First-principles data

Within ωB97X-D3(BJ), gaseous CdS⁺ (doublet, cation of: cadmium monosulfide) is found to have a stockholder (Hirshfeld) charge on Cd of 0.95 e, a stockholder (Hirshfeld) charge on S of 0.05 e, a net Hirshfeld spin population at the Cd site of 0.01 and a net Hirshfeld spin population at the S site of 0.99.
Within ωB97X-D3(BJ), gaseous CdCl2 (name: cadmium dichloride) is found to have a stockholder (Hirshfeld) charge on Cd of 0.63 e and a Hirshfeld charge on each Cl atom of -0.31 e.
Within ωB97X-D3(BJ), gaseous CdMe2⁺ (doublet, cation of: dimethylcadmium) is found to have a stockholder (Hirshfeld) charge on Cd of 0.67 e, a net Hirshfeld charge of each methyl (CH3) ligand of 0.17 e, a net Hirshfeld spin population at the Cd site of 0.01 and a Hirshfeld spin population of each methyl group bound to the central atom of 0.49.